Computed values

According to DFT-HSE06, the (001) surface plane of Pt3 Ti2 (space group Cmcm) (9.2 Å slab) has a vacuum work function of 4.57 eV. According to TM, the (110) surface plane of C1 N2 Ti2 V1 (space group I4/mmm) (8.3 Å slab) has a vacuum work function of 3.31 eV.